Formula	Space group	System	Theory	Remark	Result
SnTeS4	Pmn21	sheet, 2 layers	DFT-LDA	-	hole mass (harmonic mean over directions) 0.541 m_e
(010)-oriented PdK2S2 surface	Cmc21, orthorhombic	22.9 Å film	AM05	-	electron affinity 2.63 eV
Ca4NiO6	R-3c	Co substituting for Ni, 1 in 4	HSE	doubtful: it includes the strain energy of another functional's geometry	substitution energy -0.43 eV
CsRbAuP	Ama2	-	GGA-PBEsol	-	mean electron mass 0.43 m_e
Pd8MgCa3	Cm, monoclinic	neutral C interstitial defect, 36-atom cell	r²SCAN	-	density of states within about 0.4 eV of the Fermi level 0.473 states/eV per atom
InSn2Te3	P-3m1	(11-20) surface, 8.8 Å film	DFT-LDA	-	ionization energy 4.69 eV
B8P2As2Bi3Sb	Pm	-	r²SCAN	-	hole mass (harmonic mean over directions) 0.213 m_e; energy of mixing from B4PAsSb2 and B4PAsBi2 in the R3m structure 1.266 meV/atom
AgSi2Bi2As	Cc, monoclinic	-	r²SCAN	-	density of states within about 0.4 eV of the Fermi level 0.229 states/eV per atom; energy of mixing from AgSi2As3 and AgSi2Bi3 in the Cc structure 47.88 meV/atom
Au3PtSc4	Pmmm, orthorhombic	neutral Sc vacancy (next to 4 Au and 4 Pt), 32-atom cell	r²SCAN	-	mean outward shift of the defect site's first shell of neighbours 0.338 Å; largest shift of a host atom 0.687 Å
KBiO2	C2/c	(100) surface, 15.9 Å film	mTASK	-	electron affinity 1.58 eV
Pt3RuZr2Si4	P-4m2, tetragonal	Nb substitutional on Zr, 1 in 8	GGA-PBEsol	-	substitution energy 1.51 eV
Mo2NbHf3N6	R3, rhombohedral	Zr substitutional on Hf (site 3 of 3), 1 in 12	PET-MAD-S 1.6 (machine-learned potential)	-	substitution energy 0.08 eV